Calculated properties

[MS2] tetragonal ordered Ti3Mo1.5W0.5Rh (space group I4mm, #107) (remark: doubtful: it includes the strain energy of another functional's geometry): energy of mixing from Ti3Mo2Rh and Ti3W2Rh in the P4/mmm structure = 0.175 meV/atom